At the HSEsol+SOC level, rhombohedral ordered Mo1.5W1.5Si [#155] (-1% (0001) biaxial strain) (remark: doubtful) shows a density of states within about 0.2 eV of the Fermi level of 0.317 states/eV per atom.

According to HSE, monoclinic CsCN5O2 [#9] (lattice fixed to that of RbCN5O2) has a theoretical band gap of 4.44 eV.

At the GGA-PBEsol level, monoclinic TaNbN [#8] (under biaxial strain of +1.5% in the (001) plane, other dimensions fixed) (remark: doubtful) shows an energy relative to the unstrained cell of 11.19 meV/atom.

According to r²SCAN, monoclinic Mg2Fe2Ge2N [#12] (+1% (010) biaxial strain) has a density of states within about 0.2 eV of the Fermi level of 0.515 states/eV per atom, an energy relative to the unstrained cell of 1.049 meV/atom and a mean in-plane stress, positive in tension of 1.115 GPa.

At the MS-B86bl level, tetragonal La2Pd2In [#127] shows a volume of 24.7 Å³ per atom.

At the BLYP+D3 level, triclinic C10H12O8 [#2] (under 4.5 GPa) shows a mean electron effective mass of 3.97 electron masses.

According to HISS, VSnO2 [R-3m] has a volume of 13.5 Å³ per atom.

According to GW (G0W0 from PBEsol), tetragonal Rb3NbO4 [#121] (under biaxial strain of +4.5% in the (100) plane, other dimensions fixed) has a theoretical band gap of 4.81 eV.

According to HSE, Sc2Zn3Si [Fmmm] has a theoretical band gap of 0.00 eV.

At the GGA-PBEsol level, trigonal Ca2AsI [#156] shows a mean electron effective mass of 0.72 electron masses.

At the GGA-PBEsol level, tetragonal silver zinc tin sulfide [#111] (P-42m chemical order, 33% hetero-pairs) shows a density of states within about 0.4 eV of the Fermi level of 0.486 states/eV per atom and an energy relative to the P-42c order of 176.4 meV/atom.

At the MACE-MPA-0 (machine-learned potential) level, rhombohedral Na4CuP2 [#166] shows an elastic constant C44 of 4.78 GPa, a Poisson's ratio (Hill average) of 0.338, a longitudinal speed of sound in a polycrystal of 4.941 km/s, a transverse speed of sound in a polycrystal of 2.447 km/s and an elastic Debye temperature of 278.6 K.

According to PET-MAD-S 1.6+D3(BJ) (machine-learned potential), cubic barium hexafluorostannate [#225] (-1.6% (111) biaxial strain) has a volume of 23.7 Å³ per atom.

At the EAM (force field) level, tetragonal Pt5Ni4Au [#123] shows a lowest optical phonon at the zone centre (negative if imaginary) of 34.23 cm⁻¹.

At the GGA-PBEsol level, rhombohedral ScTi2NiO6 [#146] shows a formation energy of -2.75 eV per atom.

At the HSE level, orthorhombic CoIrAg14 [#65] shows a net magnetic moment of 0.13 μB per atom.